| compound | space group | theory | isotropic aggregate VS [km s⁻¹] | elastic Debye temperature θD [K] |
|---|---|---|---|---|
| MgAs2O6 | #12 | HSE06 hybrid DFT | 3.086 | 436.9 |